First-principles data

Formula & System & Functional & Remark & Result \\
\hline
a-SiO$_2$ (4.1 OH/nm²) & reaction Co(CO)3(NO) → Co(CO)2(NO)* + CO at a full inhibitor layer of (dimethylamino)trimethylsilane (bound by SiMe3(NMe2) + H* → SiC3H9* + C2H7N; 2.8 per nm²), less one molecule per cell,, 1.45 nm² cell & rev-vdW-DF2//r²SCAN+rVV10 & not checked against measurements; one patch of a glass that a learned potential made; the slab has a lower form & reaction energy (from the separated reactants to the adsorbed products) 0.96 eV; reaction energy (from the separated reactants to the separated products) 1.06 eV \\
a-HfO$_2$ (6.7 OH/nm²) & reaction O-H* + GaMe3 → O-GaMe2* + CH4 (GaMe3 = trimethylgallium) at a full inhibitor layer of aniline (bound by aniline + OH* → C6H6N* + H2O; 4.2 per nm²), 1.19 nm² cell, gas at 10 Pa & transition-state theory on HSE06-D3(BJ)//r²SCAN+rVV10 & not checked against measurements; one patch of a glass that a learned potential made; with estimated vibrations & Arrhenius activation energy of the reaction from the adsorbed state (250 °C) 1.34 eV; log10 of the rate constant of the reaction from the adsorbed state in s⁻¹ (250 °C) -4.9; log10 of the reverse rate constant in s⁻¹ (250 °C) -9.6; Arrhenius activation energy of desorption of the gaseous product (250 °C) 0.04 eV; log10 of the rate constant of desorption of the gaseous product in s⁻¹ (250 °C) 12.2; log10 of the reaction probability per collision (250 °C) -16.4 \\
bare TiN(100) & reaction [CHO2]* + Mo(CO)6 → [CHO2]Mo(CO)5* + CO at a full inhibitor layer of HCOOH (bound by HCOOH → CHO2* + ½ H2; 5.6 per nm²), less one molecule per cell,, 1.78 nm² cell, gas at 10 Pa & transition-state theory on optB88-vdW//r²SCAN+rVV10 & not checked against measurements; from a constrained structure, not a true saddle; with estimated vibrations & log10 of the reverse rate constant in s⁻¹ (250 °C) 8.4; log10 of the reaction probability per collision (250 °C) -12.2 \\
clean W(110) & reaction ZrCl4 → ZrCl3* + Cl* at a full inhibitor layer of aniline (bound by aniline → C6H6N* + ½ H2; 2.7 per nm²), 1.48 nm² cell, gas at 10 Pa & transition-state theory on rev-vdW-DF2//r²SCAN+rVV10 & not checked against measurements; with estimated vibrations & log10 of the forward rate per site in s⁻¹, ignoring the reverse reaction (250 °C) 4.2 \\